Computed values

Ge8Se5S3 [Cm] was studied in r2SCAN-L (remark: doubtful: it includes the strain energy of another functional's geometry), where its mixing enthalpy with respect to P3m1 GeS and P3m1 GeSe equals 4.673 meV per atom.